Computed values

At the Ziman's formula (on r2SCAN's electron-phonon coupling, with PBEsol's spin-orbit correction) level, Lu2GaSi (space group Amm2, no. 38) (spin-orbit: if heavy) shows a rise of the phonon-limited resistivity with temperature at 300 K in r2SCAN, with any correction for spin-orbit coupling of 0.365 % per K. At the r²SCAN level, CaZnAsP (space group C2/m, no. 12) shows a net magnetic moment of 0.00 μB per atom. At the HSE06+D3 level, Al2TeS4 (space group I4/m, no. 87) shows a calculated band gap of 2.53 eV. At the r²SCAN level, La4Ir6O19 (space group I23, no. 197) (remark: the magnetic order is undecided) shows a net magnetic moment of 0.00 μB per atom.